According to r²SCAN, an O atom (bonded to 2 Ga and 1 Zn; 3.13 Å from the defect) at an O vacancy holding one H (charge -1; as H on metal; the missing O was bonded to 2 Ga and 1 Zn; nearest metals Zn at 1.7 Å, Ga at 1.7 Å, Ga at 2.1 Å, Zn at 3.4 Å and Ga at 3.5 Å) in a-Ga-Zn-O (cation ratio Ga:Zn = 1:1) (remark: not checked against measurements; a learned potential made the glass; metals trap two of the electrons; without the cell's charged background, about 0.2 eV higher per unit of positive charge; with the core hole its sign may differ) has an initial-state oxygen 1s core-electron binding energy minus its mean value in the film without defects of 0.21 eV and an initial-state contribution to the O 1s binding energy shift, referenced to the same atom with no defect present of 0.01 eV.
According to r²SCAN, an O atom (of a hydroxyl; neighbours Ga at 1.98 Å (which has 4 O), In at 2.24 Å (5 O), In at 2.31 Å (6 O); H at 1.031 Å; 1.03 Å from the defect) at interstitial H (charge +1; as a hydroxyl; nearest metals In at 2.6 Å, In at 2.7 Å, Ga at 2.7 Å, In at 2.8 Å and In at 3.0 Å) in a-In–Ga–Zn–O with cation ratio In:Ga:Zn = 2:1:2 (remark: not checked against measurements; a learned potential made the glass; without the cell's charged background, about 0.2 eV higher per unit of positive charge; with the core hole its sign may differ) has an initial-state oxygen 1s core-electron binding energy minus its mean value in the film without defects of 0.79 eV and an initial-state contribution to the O 1s binding energy shift, referenced to the same atom with no defect present of 0.78 eV.
According to r²SCAN, an O atom (bonded to 2 In and 1 Ga; 3.48 Å from the defect) at an O vacancy (charge +2; the missing O was bonded to 3 Ga; nearest metals Ga at 2.2 Å, Ga at 2.2 Å, Ga at 2.8 Å, Ga at 2.9 Å and Ga at 3.5 Å) in a-In-Ga-O (cation ratio In:Ga = 1:1) (remark: not checked against measurements; a learned potential made the glass; without the cell's charged background, about 0.2 eV higher per unit of positive charge; with the core hole its sign may differ) has an initial-state oxygen 1s core-electron binding energy minus its mean value in the film without defects of -0.07 eV and an initial-state contribution to the O 1s binding energy shift, referenced to the same atom with no defect present of -0.01 eV.
According to r²SCAN, an O atom (bonded to 3 In and 1 Ga; 3.08 Å from the defect) at an O vacancy with one H 2.5 Å away (charge -1; as H on metal; the missing O was bonded to 2 In and 1 Ga; the metals nearest to the vacant site are In at 1.4 Å, Ga at 1.6 Å, In at 2.2 Å, In at 3.2 Å and In at 3.5 Å) in a-In–Ga–Zn–O with cation ratio In:Ga:Zn = 10:1:1 (remark: not checked against measurements; a learned potential made the glass; metals trap two of the electrons, and in HSE06 such forms are almost never as stable as charge +1; without the cell's charged background, about 0.2 eV higher per unit of positive charge; with the core hole its sign may differ) has an initial-state oxygen 1s core-electron binding energy minus its mean value in the film without defects of 0.24 eV and an initial-state contribution to the O 1s binding energy shift, referenced to the same atom with no defect present of 0.11 eV.
According to r²SCAN, an O vacancy holding one H (charge -1; with two electrons trapped on metals) in a-In–Ga–Zn–O with cation ratio In:Ga:Zn = 3:1:2 (remark: not checked against measurements; a learned potential made the glass; without the cell's charged background, about 0.2 eV higher per unit of positive charge; with the core hole its sign may differ; most sites may ionize in a larger cell; some sites aren't minima in HSE06; some sites include a lasting rearrangement of the glass; most sites are probably less stable than at charge +1) has a site-averaged initial-state chemical shift of the O 1s binding energy (mean for neighbouring O atoms up to 4 Å from the defect, relative to their own defect-free values, 22 defect sites) of -0.06 eV, an initial-state ΔE$_B$(O 1s) (mean for the defect's O neighbors within 4 Å, referenced to the same atoms in the defect-free cell, lowest of 22 sites) of -0.22 eV and an initial-state ΔE$_B$(O 1s) (mean for the defect's O neighbors within 4 Å, referenced to the same atoms in the defect-free cell, highest of 22 sites) of 0.12 eV.
According to r²SCAN, an O vacancy holding two H (charge 0) in Ga$_2$O$_3$ with an amorphous structure (remark: not checked against measurements; a learned potential made the glass; with the core hole its sign may differ) has a site-averaged initial-state chemical shift of the O 1s binding energy (mean for neighbouring O atoms up to 4 Å from the defect, relative to their own defect-free values, 8 defect sites) of 0.02 eV, an initial-state ΔE$_B$(O 1s) (mean for the defect's O neighbors within 4 Å, referenced to the same atoms in the defect-free cell, lowest of 8 sites) of -0.01 eV, an initial-state ΔE$_B$(O 1s) (mean for the defect's O neighbors within 4 Å, referenced to the same atoms in the defect-free cell, highest of 8 sites) of 0.06 eV and a 1σ dispersion of the initial-state O 1s binding energy shift among 8 sites, averaged per site over O within 4 Å of the defect, relative to the same atoms without the defect of 0.03 eV.
At the r²SCAN level, an O atom (bonded to 4 In and 1 Zn; 3.44 Å from the defect) at an O vacancy holding one H (charge +1; as H on metal; the missing O was bonded to 2 In and 1 Zn; nearest metals Zn at 1.9 Å, In at 2.2 Å, In at 2.5 Å, Zn at 3.2 Å and In at 3.2 Å) in a-In-Zn-O (cation ratio In:Zn = 5:1) (remark: not checked against measurements; a learned potential made the glass; without the cell's charged background, about 0.2 eV higher per unit of positive charge; with the core hole its sign may differ) shows an initial-state oxygen 1s core-electron binding energy minus its mean value in the film without defects of 0.26 eV and an initial-state contribution to the O 1s binding energy shift, referenced to the same atom with no defect present of 0.08 eV.
According to r²SCAN, an O atom (bonded to 2 Ga and 2 Zn; 3.97 Å from the defect) at an O vacancy holding two H (charge +2; as one H on metal and a hydroxyl; the missing O was bonded to 3 Ga; nearest metals Ga at 1.9 Å, Ga at 2.0 Å, Ga at 2.1 Å, Zn at 3.0 Å and Ga at 3.1 Å) in a-Ga-Zn-O (cation ratio Ga:Zn = 5:1) (remark: not checked against measurements; a learned potential made the glass; without the cell's charged background, about 0.2 eV higher per unit of positive charge; with the core hole its sign may differ) has an initial-state oxygen 1s core-electron binding energy minus its mean value in the film without defects of 0.13 eV and an initial-state contribution to the O 1s binding energy shift, referenced to the same atom with no defect present of 0.04 eV.
According to r²SCAN, an O atom (bonded to 3 In and 1 Ga; 3.76 Å from the defect) at interstitial H (charge -1; as H on metal; nearest metals In at 1.8 Å, In at 2.0 Å, Ga at 3.2 Å, Zn at 3.3 Å and Ga at 3.5 Å) in a-In–Ga–Zn–O with cation ratio In:Ga:Zn = 3:1:1 (remark: not checked against measurements; a learned potential made the glass; usually not the lowest form at this charge; without the cell's charged background, about 0.2 eV higher per unit of positive charge; with the core hole its sign may differ) has an initial-state oxygen 1s core-electron binding energy minus its mean value in the film without defects of 0.35 eV and an initial-state contribution to the O 1s binding energy shift, referenced to the same atom with no defect present of -0.01 eV.
At the r²SCAN level, an O atom (bonded to 4 In; 3.55 Å from the defect) at an O vacancy holding two H (charge +2; as one H on metal and a hydroxyl; the missing O was bonded to 1 In, 1 Ga and 1 Zn; nearest metals Zn at 1.9 Å, Ga at 1.9 Å, In at 2.3 Å, Ga at 3.3 Å and In at 3.7 Å) in amorphous In-Ga-Zn oxide (In:Ga:Zn = 3:2:1) (remark: not checked against measurements; a learned potential made the glass; without the cell's charged background, about 0.2 eV higher per unit of positive charge; with the core hole its sign may differ) shows an initial-state oxygen 1s core-electron binding energy minus its mean value in the film without defects of -0.64 eV and an initial-state contribution to the O 1s binding energy shift, referenced to the same atom with no defect present of -0.04 eV.
According to r²SCAN, an O atom (bonded to 1 In, 1 Ga and 2 Zn; 3.18 Å from the defect) at an O vacancy (charge +2; the missing O was bonded to 1 In and 2 Ga; nearest metals Ga at 2.4 Å, In at 2.5 Å, Ga at 2.5 Å, Zn at 2.9 Å and Zn at 3.3 Å) in amorphous In-Ga-Zn oxide (In:Ga:Zn = 1:3:2) (remark: not checked against measurements; a learned potential made the glass; without the cell's charged background, about 0.2 eV higher per unit of positive charge; with the core hole its sign may differ) has an initial-state oxygen 1s core-electron binding energy minus its mean value in the film without defects of 0.42 eV and an initial-state contribution to the O 1s binding energy shift, referenced to the same atom with no defect present of -0.21 eV.
At the r²SCAN level, an O atom (neighbours Ga at 1.86 Å (which has 4 O), Zn at 1.91 Å (4 O), Zn at 2.00 Å (4 O), Zn at 2.14 Å (5 O); 3.31 Å from the defect) at an O vacancy with one H 3.7 Å away (charge -1; as H on metal; the missing O was bonded to 1 Ga and 3 Zn; the metals nearest to the vacant site are Ga at 1.3 Å, Ga at 1.7 Å, Zn at 2.3 Å, Zn at 3.3 Å and Zn at 3.4 Å) in a-In–Ga–Zn–O with cation ratio In:Ga:Zn = 1:3:6 (remark: not checked against measurements; a learned potential made the glass; metals trap two of the electrons, and in HSE06 such forms are almost never as stable as charge +1; without the cell's charged background, about 0.2 eV higher per unit of positive charge; with the core hole its sign may differ) shows an initial-state oxygen 1s core-electron binding energy minus its mean value in the film without defects of -0.09 eV and an initial-state contribution to the O 1s binding energy shift, referenced to the same atom with no defect present of -0.48 eV.
According to r²SCAN, an O atom (bonded to 1 In, 1 Ga and 2 Zn; 3.94 Å from the defect) at interstitial H (charge -1; as a hydroxyl; nearest metals In at 2.6 Å, In at 2.7 Å, In at 2.7 Å, In at 2.8 Å and In at 2.9 Å) in a-In–Ga–Zn–O with cation ratio In:Ga:Zn = 2:3:1 (remark: not checked against measurements; a learned potential made the glass; it may ionize in a larger cell; metals trap two of the electrons, and in HSE06 such forms are almost never as stable as charge +1; includes a lasting rearrangement of the glass; without the cell's charged background, about 0.2 eV higher per unit of positive charge; with the core hole its sign may differ) has an initial-state oxygen 1s core-electron binding energy minus its mean value in the film without defects of 0.10 eV and an initial-state contribution to the O 1s binding energy shift, referenced to the same atom with no defect present of 0.00 eV.
At the r²SCAN level, an O atom (bonded to 3 In and 1 Ga; 3.92 Å from the defect) at an O vacancy (charge 0; the missing O was bonded to 3 In and 1 Ga; nearest metals In at 1.8 Å, In at 2.0 Å, Ga at 2.1 Å, In at 2.7 Å and Ga at 3.7 Å) in amorphous In-Ga oxide (In:Ga = 3:1) (remark: not checked against measurements; a learned potential made the glass; it may ionize in a larger cell; with the core hole its sign may differ) shows an initial-state oxygen 1s core-electron binding energy minus its mean value in the film without defects of -0.05 eV and an initial-state contribution to the O 1s binding energy shift, referenced to the same atom with no defect present of 0.20 eV.
According to r²SCAN, an O atom (bonded to 1 In, 1 Ga and 2 Zn; 2.96 Å from the defect) at an O vacancy holding one H (charge -1; as H on metal; the missing O was bonded to 3 In and 1 Zn; nearest metals In at 1.8 Å, In at 2.1 Å, Zn at 2.2 Å, In at 2.3 Å and Ga at 3.2 Å) in a-In–Ga–Zn–O with cation ratio In:Ga:Zn = 2:1:1 (remark: not checked against measurements; a learned potential made the glass; it may ionize in a larger cell; metals trap two of the electrons, and in HSE06 such forms are almost never as stable as charge +1; without the cell's charged background, about 0.2 eV higher per unit of positive charge; with the core hole its sign may differ) has an initial-state oxygen 1s core-electron binding energy minus its mean value in the film without defects of 0.10 eV and an initial-state contribution to the O 1s binding energy shift, referenced to the same atom with no defect present of 0.07 eV.
According to r²SCAN, an O atom (bonded to 3 Ga; 3.26 Å from the defect) at an O vacancy with two H 4.2 and 7.2 Å away (charge +2; as one H on metal and a hydroxyl; the missing O was bonded to 3 Ga; the metals nearest to the vacant site are Ga at 1.9 Å, Ga at 2.2 Å, Ga at 2.3 Å, Ga at 3.0 Å and Ga at 3.0 Å) in a-In-Ga-O (cation ratio In:Ga = 1:5) (remark: not checked against measurements; a learned potential made the glass; without the cell's charged background, about 0.2 eV higher per unit of positive charge; with the core hole its sign may differ) has an initial-state oxygen 1s core-electron binding energy minus its mean value in the film without defects of -0.24 eV and an initial-state contribution to the O 1s binding energy shift, referenced to the same atom with no defect present of -0.22 eV.